We ran r2SCAN+rVV10 with HSE06 band edges on palladium(111) on top of alumina(0001) (corundum structure) and found that its Schottky barrier Φ_n is 5.84 eV.

We ran r2SCAN+rVV10 with HSE06 band edges on cubic lead(100) deposited on cubic silicon(100) (remark: this method failed a lab check: a barrier's change between two metals on one substrate) and found that its Schottky barrier Φ_n is 0.678 eV and its Schottky barrier Φ_p is 0.437 eV. Experimentally, Pb on Si has a Schottky barrier for electrons of 0.61 eV ((111) face, n-type Si, polycrystalline metal, I-V) and a Schottky barrier for holes of 0.55 eV (300 K, p-type).

We ran r2SCAN+rVV10 with HSE06 band edges on P63/mmc Re(10-11) on I41/amd ZrSiO4(110) (remark: this method failed a lab check: a barrier's change between two metals on one substrate) and found that its Schottky barrier Φ_n is 1.80 eV and its Schottky barrier Φ_p is 4.69 eV.

When lead in contact with germanium(110) is calculated with r2SCAN with HSE06 band edges, the Schottky barrier Φ_n is 0.692 eV and the Schottky barrier Φ_p is -0.0392 eV. In experiments on Pb on Ge, the Schottky barrier for electrons is 0.38 eV (300 K, n-type; average where reported values spread).

We ran r2SCAN+rVV10 with HSE06 band edges on cubic TiIr₃(100) deposited on monoclinic bismuth dioxide (100) (remark: this method failed a lab check: a barrier's change between two metals on one substrate) and found that its Schottky barrier Φ_n is -0.418 eV and its Schottky barrier Φ_p is 2.73 eV.

When rhombohedral diyttrium carbide (0001) deposited on cubic silver molybdate (111) is calculated with r2SCAN+rVV10 with HSE06 band edges (remark: this method failed a lab check: a barrier's change between two metals on one substrate), the Schottky barrier Φ_n is 1.46 eV and the Schottky barrier Φ_p is 2.03 eV.

When cubic aluminum(100) deposited on tetragonal AgLaOS(001), coincidence cell 2 is calculated with r2SCAN+rVV10 with HSE06 band edges (remark: this method failed a lab check: a barrier's change between two metals on one substrate), the Schottky barrier Φ_n is 1.43 eV and the Schottky barrier Φ_p is 0.966 eV.

We ran r2SCAN with HSE06 band edges on iridium in contact with silicon(110) and found that its Schottky barrier Φ_n is 0.617 eV and its Schottky barrier Φ_p is 0.502 eV. In the lab, Ir on Si shows a Schottky barrier for electrons of 0.77 eV (300 K, n-type) and a Schottky barrier for holes of 0.25 eV ((001) face, laterally homogeneous, image-force corrected, I/V).